Calculated properties

r²SCAN+U gives CaNiO3 (I4/mcm) an intensity reflection coefficient at 450 nm of 30 %, an intensity reflection coefficient at 550 nm of 31 %, an intensity reflection coefficient at 633 nm of 35 % and an intensity reflection coefficient at 650 nm of 34 %.
r2SCAN gives Sc6C2AsSe3 (C2/m) an intensity reflection coefficient at 450 nm of 34 %, an intensity reflection coefficient at 550 nm of 40 %, an intensity reflection coefficient at 633 nm of 39 % and an intensity reflection coefficient at 650 nm of 38 %.
r2SCAN gives FeB-type YPt (Pnma) an intensity reflection coefficient at 450 nm of 48 %, an intensity reflection coefficient at 550 nm of 42 %, an intensity reflection coefficient at 633 nm of 42 % and an intensity reflection coefficient at 650 nm of 43 %.
r2SCAN predicts that MgZn4Al (Immm) has an intensity reflection coefficient at 450 nm of 86 %, an intensity reflection coefficient at 550 nm of 83 %, an intensity reflection coefficient at 633 nm of 81 % and an intensity reflection coefficient at 650 nm of 81 %.
r²SCAN+rVV10 gives Na2AuSb2 (C2/m) an intensity reflection coefficient at 450 nm of 43 %, an intensity reflection coefficient at 550 nm of 39 %, an intensity reflection coefficient at 633 nm of 38 % and an intensity reflection coefficient at 650 nm of 37 %.
r2SCAN predicts that antiperovskite Mn3SnN (Pm-3m) has an intensity reflection coefficient at 450 nm of 41 %, an intensity reflection coefficient at 550 nm of 50 %, an intensity reflection coefficient at 633 nm of 55 % and an intensity reflection coefficient at 650 nm of 55 %.
r2SCAN predicts that Ca2RuIrSi2 (P-4m2) has an intensity reflection coefficient at 450 nm of 39 %, an intensity reflection coefficient at 550 nm of 44 %, an intensity reflection coefficient at 633 nm of 51 % and an intensity reflection coefficient at 650 nm of 52 %.
r2SCAN predicts that La2Pt3AuSb4 (P-4m2) has an intensity reflection coefficient at 450 nm of 51 %, an intensity reflection coefficient at 550 nm of 53 %, an intensity reflection coefficient at 633 nm of 51 % and an intensity reflection coefficient at 650 nm of 50 %.
r2SCAN gives Y3Rh9In3Si2 (P-62m) an intensity reflection coefficient at 450 nm of 49 %, an intensity reflection coefficient at 550 nm of 54 %, an intensity reflection coefficient at 633 nm of 58 % and an intensity reflection coefficient at 650 nm of 58 %.
r2SCAN gives Y4CuAl12 (Im-3m) an intensity reflection coefficient at 450 nm of 64 %, an intensity reflection coefficient at 550 nm of 59 %, an intensity reflection coefficient at 633 nm of 61 % and an intensity reflection coefficient at 650 nm of 61 %.
r2SCAN predicts that Ti8PtAg3 (P4/mmm) has an intensity reflection coefficient at 450 nm of 59 %, an intensity reflection coefficient at 550 nm of 59 %, an intensity reflection coefficient at 633 nm of 59 % and an intensity reflection coefficient at 650 nm of 60 %.
r2SCAN predicts that La2Cu4InSn3 (P-4m2) has an intensity reflection coefficient at 450 nm of 47 %, an intensity reflection coefficient at 550 nm of 51 %, an intensity reflection coefficient at 633 nm of 52 % and an intensity reflection coefficient at 650 nm of 51 %.
r2SCAN gives Nb2Pd9Sb (P4/mmm) an intensity reflection coefficient at 450 nm of 57 %, an intensity reflection coefficient at 550 nm of 61 %, an intensity reflection coefficient at 633 nm of 62 % and an intensity reflection coefficient at 650 nm of 61 %.
r2SCAN gives FeCo (P4mm) an intensity reflection coefficient at 450 nm of 50 %, an intensity reflection coefficient at 550 nm of 50 %, an intensity reflection coefficient at 633 nm of 54 % and an intensity reflection coefficient at 650 nm of 55 %.
r2SCAN gives SrLa2Ru (R3m) an intensity reflection coefficient at 450 nm of 51 %, an intensity reflection coefficient at 550 nm of 51 %, an intensity reflection coefficient at 633 nm of 51 % and an intensity reflection coefficient at 650 nm of 51 %.
r2SCAN predicts that YNiGaAl3 (Cmcm) has an intensity reflection coefficient at 450 nm of 57 %, an intensity reflection coefficient at 550 nm of 56 %, an intensity reflection coefficient at 633 nm of 58 % and an intensity reflection coefficient at 650 nm of 58 %.
r2SCAN predicts that C15 NpFe2 (Fd-3m) has an intensity reflection coefficient at 450 nm of 55 %, an intensity reflection coefficient at 550 nm of 63 %, an intensity reflection coefficient at 633 nm of 60 % and an intensity reflection coefficient at 650 nm of 60 %.
r2SCAN gives YScGa4 (F-43m) an intensity reflection coefficient at 450 nm of 61 %, an intensity reflection coefficient at 550 nm of 59 %, an intensity reflection coefficient at 633 nm of 57 % and an intensity reflection coefficient at 650 nm of 58 %.
r2SCAN predicts that Ca3Pd (Cmcm) has an intensity reflection coefficient at 450 nm of 51 %, an intensity reflection coefficient at 550 nm of 67 %, an intensity reflection coefficient at 633 nm of 71 % and an intensity reflection coefficient at 650 nm of 72 %.
r2SCAN predicts that MgTi5Mn4 (P4/mmm) has an intensity reflection coefficient at 450 nm of 52 %, an intensity reflection coefficient at 550 nm of 53 %, an intensity reflection coefficient at 633 nm of 53 % and an intensity reflection coefficient at 650 nm of 52 %.
r2SCAN gives CaPd5Au6 (Cmmm) an intensity reflection coefficient at 450 nm of 51 %, an intensity reflection coefficient at 550 nm of 50 %, an intensity reflection coefficient at 633 nm of 55 % and an intensity reflection coefficient at 650 nm of 56 %.
r2SCAN predicts that Fe2Co4Zn2C (I4/mmm) has an intensity reflection coefficient at 450 nm of 46 %, an intensity reflection coefficient at 550 nm of 52 %, an intensity reflection coefficient at 633 nm of 56 % and an intensity reflection coefficient at 650 nm of 57 %.
r2SCAN predicts that CaAu6In5 (C2/m) has an intensity reflection coefficient at 450 nm of 72 %, an intensity reflection coefficient at 550 nm of 74 %, an intensity reflection coefficient at 633 nm of 76 % and an intensity reflection coefficient at 650 nm of 77 %.
r2SCAN gives LaCoC2 (Amm2) an intensity reflection coefficient at 450 nm of 42 %, an intensity reflection coefficient at 550 nm of 42 %, an intensity reflection coefficient at 633 nm of 40 % and an intensity reflection coefficient at 650 nm of 39 %.
r2SCAN predicts that Hf3NbC2As2 (P3m1) has an intensity reflection coefficient at 450 nm of 39 %, an intensity reflection coefficient at 550 nm of 43 %, an intensity reflection coefficient at 633 nm of 51 % and an intensity reflection coefficient at 650 nm of 51 %.
r2SCAN gives AuSn (P21/m) an intensity reflection coefficient at 450 nm of 75 %, an intensity reflection coefficient at 550 nm of 79 %, an intensity reflection coefficient at 633 nm of 81 % and an intensity reflection coefficient at 650 nm of 81 %.
r2SCAN gives Rh3AuB (R-3m) an intensity reflection coefficient at 450 nm of 58 %, an intensity reflection coefficient at 550 nm of 66 %, an intensity reflection coefficient at 633 nm of 68 % and an intensity reflection coefficient at 650 nm of 68 %.
r²SCAN+rVV10 gives InTaSe4 (C2/m) an intensity reflection coefficient at 450 nm of 31 %, an intensity reflection coefficient at 550 nm of 44 %, an intensity reflection coefficient at 633 nm of 43 % and an intensity reflection coefficient at 650 nm of 43 %.
r2SCAN gives Mg4Au5In (P4/mmm) an intensity reflection coefficient at 450 nm of 85 %, an intensity reflection coefficient at 550 nm of 86 %, an intensity reflection coefficient at 633 nm of 86 % and an intensity reflection coefficient at 650 nm of 86 %.
r2SCAN predicts that YCuAg (P21/c) has an intensity reflection coefficient at 450 nm of 48 %, an intensity reflection coefficient at 550 nm of 59 %, an intensity reflection coefficient at 633 nm of 65 % and an intensity reflection coefficient at 650 nm of 66 %.
r2SCAN gives Y2Mg3Ag2 (C2/m) an intensity reflection coefficient at 450 nm of 55 %, an intensity reflection coefficient at 550 nm of 63 %, an intensity reflection coefficient at 633 nm of 63 % and an intensity reflection coefficient at 650 nm of 64 %.
r2SCAN predicts that SrPtGa3 (Cmcm) has an intensity reflection coefficient at 450 nm of 51 %, an intensity reflection coefficient at 550 nm of 60 %, an intensity reflection coefficient at 633 nm of 63 % and an intensity reflection coefficient at 650 nm of 62 %.